BEEF-vdW predicts that Au1 Ta1 Ti2 in Ama2, orthorhombic has a formation enthalpy of -0.21 eV per atom. r²SCAN predicts that InScN2 in I-42d has a mh* (harmonic average over directions) of 1.691 mₑ. PBEsol gives Nb1 Zn3 Zr4 in P4/mmm, tetragonal a bulk elastic modulus of 117 GPa. HSE06 gives γ-cesium tin tribromide a lowest optical phonon frequency at Γ (imaginary shown as negative) of -48.32 1/cm. HISS+SOC gives silver tetraiodozincate in I4̄, tetragonal an electron effective mass of 0.25 mₑ. SevenNet-0 (machine-learned potential) predicts that Bi1 Co1 Te1 in Pmn2₁, orthorhombic (remark: doubtful: it relaxed to a cell whose proportions differ from the given one's by over 8%) has a lowest optical phonon frequency at Γ (imaginary shown as negative) of 50.73 1/cm. r²SCAN+rVV10 gives Mn1 Mo2 S2 Se4 in P3m1, trigonal (remark: not the ground state; doubtful: two programs disagree under rVV10) a magnetization M of 0.33 μB/atom. PET-MAD-S 1.6 (machine-learned potential) gives Cl2 F2 K1 Rb1 in Cmcm, orthorhombic a transverse acoustic velocity vT in polycrystalline form of 1.766 km/s and a θD^el of 206.4 K. PBEsol predicts that KCe2FeO6 in R-3 (remark: doubtful: the gap is so narrow that the bands may be inverted) has an electron effective mass of 3.21 mₑ. r²SCAN gives Zn4SSe3 in Cm (-1% biaxial strain in the (001) plane) a calculated band-gap energy of 1.99 eV. rVV10 gives Ga1 Sb3 Se4 Te2 in R3m, rhombohedral (ε_biax = +1.6% in the (0001) plane) a V/N of 28.9 Å³ per atom. PBEsol predicts that rocksalt tin antimonide in Fm3̄m, cubic has a N(E) within ~0.2 eV of EF of 0.444 states/eV per atom and a mean Fermi speed of 13.61 10⁵ m/s.